DFT results

crystal & space group & system & functional & calculated energy gap [eV] \\
\hline
Al2In2PSb3 & R3m & - & MN12-SX & 0.00 \\
AlGaMgSSeTe2 & P1 & +1.5% isotropic strain within the (010) plane & evGW@r2SCAN & 3.42 \\
GeSi3Sn6 & R3m & at p = 4.5 GPa & DFT (LDA) & 0.00 \\
Ag2Se2SnTe & Cmc21 & - & mBJ & 0.61 \\